First-principles data

| Compound | System | Theory | Remark | E_des of the etch product [eV] |
|---|---|---|---|---|
| HfF4(100) | reaction Hf(N2H4)2* + 4 F* → Hf vacancy + HfF4(N2H4)2(g) at a top Hf atom (originally bonded to 6 F), 1.52 nm² cell | RPBE//r2SCAN+rVV10 | not checked against measurements | 0.59 |